When ZrWMo (Imma) (+1% biaxial strain in the (001) plane) is calculated with DFT-PBEsol, the mean atomic volume is 18.1 Å^3/atom.
We ran MACE-MPA-0+D3(BJ) (machine-learned potential) on InGaSSe (P3m1) (+3.6% biaxial strain parallel to (0001), zero out-of-plane strain) and found that its total energy per atom referenced to zero strain is 20.90 meV/atom and its average in-plane normal stress (+ tensile, − compressive) is 3.333 GPa.